Simulation summary

PaGeTe in P4/nmm was studied in r2SCAN+D4, where its theoretical density equals 9.45 g cm⁻³, its energy relative to competing phases equals 71 meV/atom and its electronic DOS g(EF) equals 0.45 per eV per atom. SrZn2F6 in P-31m was studied in DFT-r2SCAN, where its volume equals 14.1 Å^3/atom. Ta3W2Al in P4/mmm was studied in DFT-r2SCAN, where its modulus of rigidity equals 94 GPa and its Young's modulus (Y) equals 246 GPa. Within DFT-r2SCAN, the (110) surface of Zr3Ti5Re in P1 is found to have a γ_surf of 1.99 J m-2. Within DFT-r2SCAN, Gd3O3N in P-31m is found to have a modulus of rigidity of 52 GPa and a Young's modulus (Y) of 136 GPa. Zr3TaO3NS4 in P2_1 was studied in DFT-HSE06, where its calculated Eg^dir equals 3.30 eV and its calculated Eg (with SOC) equals 2.97 eV. Within DFT-r2SCAN, LiAl5S8 in P-4 is found to have a modulus of rigidity of 28 GPa and a Young's modulus (Y) of 70 GPa. La3MnO7 in Cmcm was studied in DFT-r2SCAN, where its ΔHf equals -3.07 eV/atom.